Computed values

InCu2BSe4 (space group I-4, no. 82)
functional: r2SCAN
cell volume per atom: 20.6 Å³/atom

CdSrH2O2F2 (space group Pm, no. 6)
functional: PBEsol
frequency of the lowest Γ-point optical mode (negative values denote imaginary frequencies): 63.81 cm⁻¹
mean high-frequency relative permittivity: 2.766
isotropically averaged refractive index n(λ → ∞): 1.663

Mg3P2 (space group P-3m1, no. 164)
functional: PET-OMAD-S (machine-learned potential)
remark: without LO-TO splitting
maximum zone-center phonon frequency (no LO-TO splitting): 336 cm⁻¹

Cu2In4SbPTe4 (space group C222)
functional: PET-OMat-S (machine-learned potential)
remark: without LO-TO splitting
maximum zone-center phonon frequency (no LO-TO splitting): 280 cm⁻¹

AlGa2InSb2As2 (space group Cm, no. 8), -3% strain applied along the [001] axis
functional: r2SCAN
E_strain: 7.177 meV per atom
stress along the uniaxial loading direction (positive for tension): -2.782 GPa

GaAl3BAs5 (space group R3m), -2.25% biaxial strain in the (0001) plane
functional: RS-DDH
theoretical electronic band gap: 0.93 eV

B33 TiNi (space group Cmcm, no. 63), ε_biax = -1.5% in the (001) plane
functional: HSE06
mean density of states in a window of roughly ±0.2 eV centred on EF: 0.243 states/eV per atom
average Fermi velocity: 3.967 10⁵ m/s
E_strain: 3.958 meV per atom
mean in-plane stress (negative in compression): -3.558 GPa

Ba4Pd3PtTe4 (space group C2)
functional: PBEsol
enthalpy of formation: -1.18 eV/atom

LiNbO3-type MgSiO3
functional: PBEsol
hole eff. mass (directional harmonic avg.): 1.758 m_e
G_Hill: 149.2 GPa
isotropic Young's modulus in the Voigt–Reuss–Hill (VRH) scheme: 368.9 GPa
c11: 474.8 GPa
c12: 158.4 GPa
measured: MgSiO3 (enstatite, orthorhombic pyroxene): shear modulus = 75.7 GPa (298 K, isotropic average); MgSiO3 (phase not stated): Young's modulus = 90 GPa (ceramic)

Au2Ni (space group I4/mmm, no. 139)
functional: r2SCAN
remark: doubtful: the average over energy may be far from the value at the Fermi level itself, and can even change the other way
mean density of states in a window of roughly ±0.2 eV centred on EF: 0.839 states/eV per atom
average Fermi velocity: 3.574 10⁵ m/s

SnGe2SeTe2 (space group P3m1, no. 156)
functional: PET-OMat-S (machine-learned potential)
remark: doubtful: it includes the strain energy of another functional's geometry
enthalpy of formation: -0.20 eV/atom

scheelite-type WSrO4, -0.8% strain applied along the [110] axis
functional: HSE06+BSE
Eb (lowest direct exciton): 1.796 eV
first bright exciton energy EX: 4.606 eV
BSE refractive index at 589 nm: 1.949
measured: unstrained WSrO4 (I41/a): refractive index = 1.8719 (at 589 nm, along c)